DFT results

Ru₃Si₂B₂ (space group Cmmm, orthorhombic) by PET-MAD-S 1.6 (machine-learned potential) -> cell volume per atom 10.8 Å^3/atom
LaPtAuAl₂ (space group P4/nmm, tetragonal), on the lattice of LaPtAuGa2 by DFT (PBEsol) -> electronic density of states near the Fermi level (within about 0.2 eV) 0.623 states/eV per atom
Y₂VAsO₈ (space group I-4, tetragonal) by r²SCAN0 -> calculated E_g^dir 5.706 eV, median ħω of optical transitions 11.25 eV
BaZrPd2Sb2 (space group P-3m1), +3% biaxial strain in the (0001) plane by PBEsol+DMFT -> calculated E_g 0.00 eV
GaYN₂ (space group P-3m1, trigonal) by HSE06+D3 -> calculated E_g^dir 3.221 eV
Zr₂V₂C₃N (space group R-3m, rhombohedral) by DFT (PBEsol) -> C33 430.4 GPa, C44 197.8 GPa, ν (Hill average) 0.255, isotropic aggregate V_P 8.621 km s⁻¹, polycrystalline transverse sound velocity 4.947 km s⁻¹, elastic Debye temperature θ_D 747.5 K
TiRh₂Al (space group P4/mmm, tetragonal) by DFT (r2SCAN) -> calculated density 8.250 g/cc, mean nearest-neighbour (NN) spacing 2.637 Å, a 3.100 Å, c lattice constant 5.877 Å, ⟨d_NN⟩ (Rh site, 8-fold coordination) 2.639 Å
CsRbAg6Te4 (space group C2/m), +0.8% uniaxial strain along [001] by DFT (PBEsol) -> conduction-band effective mass 0.67 mₑ
Na₂WF₆ (space group Immm, orthorhombic), on the lattice of Na2UF6 by DFT (PBEsol) -> calculated E_g 0.00 eV
Fe₂Pt₃Co₇ (space group C2/m, monoclinic) by DFT (PBEsol) -> wavenumber of the lowest-lying optical phonon at the Brillouin zone centre (negative if imaginary) 85.49 cm⁻¹
Sr₂CuH₆ (space group P-3m1, trigonal) by DFT (PBEsol) -> calculated density 4.207 g/cc, mean nearest-neighbour (NN) spacing 1.915 Å, a 5.119 Å, c lattice constant 4.258 Å, ⟨d_NN⟩ (Cu site, 6-fold coordination) 1.732 Å
Sc6Ga2N (space group Fm-3m) by hybrid DFT (HSE06) (remark: without LO-TO splitting) -> highest Γ-point phonon frequency 497 cm⁻¹